Computed values

## barium aluminum oxide (Ba12Al14O33) (P1, triclinic)
r²SCAN results
net magnetic moment μ: 0.00 μ_B/atom

## strontium lutetium indium oxide (Sr3LuInO6) (R-3c, rhombohedral)
r²SCAN results
net magnetic moment μ: 0.00 μ_B/atom

## disodium metasilicate (Cmc2_1, orthorhombic)
PBEsol results
net magnetic moment μ: 0.00 μ_B/atom

## intermetallic WMo2Ni3Pd3 (Pmmn, orthorhombic)
r²SCAN results
net magnetic moment μ: 0.00 μ_B/atom

## potassium lithium magnesium telluride (KLiMgTe2) (I-4m2, tetragonal)
optB86b-vdW results
net magnetic moment μ: 0.00 μ_B/atom

## CuAu6Al2 (P-62m)
r²SCAN results
net magnetic moment μ: 0.00 μ_B/atom

## lanthanum copper sulfide (LaCuS2) (P2_1/c, monoclinic)
r²SCAN results
net magnetic moment μ: 0.00 μ_B/atom

## KNiBO3 (P2_13, cubic)
r²SCAN+U results
net magnetic moment μ: 0.00 μ_B/atom

## titanium vanadium oxide (Ti2VO5) (Cmcm, orthorhombic)
HSE06 results
remark: the magnetic order is undecided
net magnetic moment μ: 0.00 μ_B/atom

## lanthanum ytterbium aluminum bromide (La2YbAlBr3) (P4/mmm, tetragonal)
r²SCAN+rVV10 results
net magnetic moment μ: 0.00 μ_B/atom

## pyrochlore Gd2Mn2O7
r²SCAN results
net magnetic moment μ: 1.82 μ_B/atom

## scheelite-type YVO4 (I41/a)
HSE06 results
net magnetic moment μ: 0.00 μ_B/atom

## Ti2Sb3S4 (P2_1/m, monoclinic)
r²SCAN+D4 results
net magnetic moment μ: 0.00 μ_B/atom

## Rb17Na6InAl8F48 (Fm-3m, cubic)
r²SCAN results
net magnetic moment μ: 0.00 μ_B/atom

## chrysoberyl (beryllium aluminium oxide)
r²SCAN+U results
net magnetic moment μ: 0.00 μ_B/atom

## calcium thorium palladium boride (CaThPd6B) (R3m, rhombohedral)
r²SCAN results
net magnetic moment μ: 0.00 μ_B/atom

## CsSc3Th2S6 (P-3m1)
r²SCAN results
net magnetic moment μ: 0.00 μ_B/atom

## intermetallic MoRu7 (P-6m2, hexagonal)
r²SCAN results
net magnetic moment μ: 0.00 μ_B/atom

## LiSr2Zn2GaN4 (P2_1, monoclinic)
r²SCAN results
net magnetic moment μ: 0.00 μ_B/atom

## NaLi2Gd2AlSi2O8F4 (Ibca, orthorhombic)
HSE06 results
remark: the magnetic order is undecided
net magnetic moment μ: 0.00 μ_B/atom

## ScTi5C4N2 (Pmmm, orthorhombic)
r²SCAN results
net magnetic moment μ: 0.00 μ_B/atom

## sodium aluminum telluride (Na3Al13Te20) (R3, rhombohedral)
r²SCAN+rVV10 results
net magnetic moment μ: 0.00 μ_B/atom

## Ga6Sb5Se6 (P2, monoclinic)
r²SCAN+D4 results
net magnetic moment μ: 0.00 μ_B/atom

## sodium aluminum hafnium oxide (NaAlHfO4) (Pnma, orthorhombic)
HSE06 results
net magnetic moment μ: 0.00 μ_B/atom

## (NH4)3CsSn4F12 (P1, triclinic)
r²SCAN results
net magnetic moment μ: 0.00 μ_B/atom

## lanthanum zinc nitride (LaZn3N3) (P6_3/mmc, hexagonal)
HSE06 results
net magnetic moment μ: 0.00 μ_B/atom

## intermetallic V6WRu (P4/mmm, tetragonal)
r²SCAN results
remark: the magnetic order is undecided
net magnetic moment μ: 0.00 μ_B/atom

## lanthanum zinc oxide (La10Zn6O21) (Ima2, orthorhombic)
r²SCAN+U results
net magnetic moment μ: 0.00 μ_B/atom

## Nb16Co16AlGe12Si3 (I-43m, cubic)
r²SCAN results
net magnetic moment μ: 0.00 μ_B/atom

## intermetallic CoNi2Pt2 (R-3m, rhombohedral)
r²SCAN results
net magnetic moment μ: 0.77 μ_B/atom

## Sr16Bi8AuSc7O48 (P-1)
r²SCANh results
net magnetic moment μ: 0.00 μ_B/atom

## LiAgSiTe3 (Cc, monoclinic)
r²SCAN+rVV10 results
net magnetic moment μ: 0.00 μ_B/atom